First-principles data

bulk tetragonal (P42/nmc) Hf0.5Zr0.5O2 was studied in LDA on r2SCAN+rVV10 geometries (remark: not checked against measurements), where its total energy relative to the bulk m-phase (P21/c) equals 84.7 meV per cation. bulk non-polar orthorhombic (Pbcn) ZrO2 was studied in LDA on r2SCAN+rVV10 geometries (remark: not checked against measurements; the Pbcn crystal isn't quite a minimum), where its total energy relative to the bulk m-phase (P21/c) equals 198.1 meV per cation.